Computed values

At the PBE level, La3ScO6 in R3 shows an electron band mass of 0.80 m0. At the PBEsol level, 33R-SiC in R3m (+1.6% uniaxial strain along [0001], other dimensions held) shows an electron band mass of 0.50 m0. Experiment gives unstrained SiC (6H, P63mc) an electron mass of 0.69 m_e. According to mBJ, Hf2SnSiO8 in I-4m2 has an electron band mass of 0.71 m0. At the WC level, monoclinic HfO2 shows an electron band mass of 1.27 m0. According to PBE+D3(BJ), Al3P2As in P3m1 has an electron band mass of 0.33 m0. According to PBEsol, NaMgF3 in Pnma (+3% uniaxial strain along [100]) has an electron band mass of 0.53 m0. At the PBE+D3(BJ) level, Zn5S4Se in R3m (-2.25% uniaxial strain along [11-20]) shows an electron band mass of 0.16 m0. According to r2SCAN, anatase TiO2 in I41/amd (-1.5% biaxial strain in the (100) plane) has an electron band mass of 0.61 m0. Experimentally, unstrained TiO2 (anatase, I41/amd) has an electron mass of 1 m_e (single crystal). At the LDA level, SnSiGeO6 in P2 shows an electron band mass of 0.50 m0. At the PBE level, a nanosheet of Re2Se3S (remark: doubtful) shows an electron band mass of 1.11 m0. At the PBE level, LaLuO3 in P3m1 (remark: doubtful) shows an electron band mass of 1.30 m0. At the PBE level, In2GaAl3N6 in P3m1 (external pressure of 2.5 GPa) shows an electron band mass of 0.18 m0. According to PBEsol, Ba4Zr3SnO12 in P4/mmm has an electron band mass of 0.59 m0. At the r2SCAN+rVV10 level, hexagonal BN (under uniaxial strain of +2% in the [1-100] direction) shows an electron band mass of 0.54 m0. At the PBE level, a nanosheet of Bi4S3Te3 (uniaxial strain of +2% in the sheet plane, transverse to the shortest primitive vector) shows an electron band mass of 0.12 m0. According to PBEsol, BaCl2 in Pnma (constrained to the BaBr2 lattice) has an electron band mass of 0.39 m0. According to GLLB-SC, PbZnSSe in R3m has an electron band mass of 0.52 m0. At the PBE+D3(BJ) level, InGaS2 in P63mc shows an electron band mass of 0.16 m0. At the GFN1-xTB (tight binding) level, AlB3N4 in Pm (under +3.6% shear between [100] and [010]) shows an electron band mass of 0.59 m0. According to PBE+D3(BJ), ZnCdSeTe in Pmm2 (+2% uniaxial strain along [010], other dimensions held) has an electron band mass of 0.07 m0. According to PBE, HfGe2SiO8 in P3 ((0001)-plane biaxial strain: -1.2%) has an electron band mass of 0.71 m0. According to r2SCAN, Sr3HfTi2O9 in P4/mmm ((100)-plane biaxial strain: -1%) has an electron band mass of 0.67 m0. At the r2SCAN level, InGa2N3 in I-4m2 shows an electron band mass of 0.11 m0. According to PBE, CdZn3S2Te2 in Cmm2 (+1.5% uniaxial strain along [001], other dimensions held) has an electron band mass of 0.09 m0.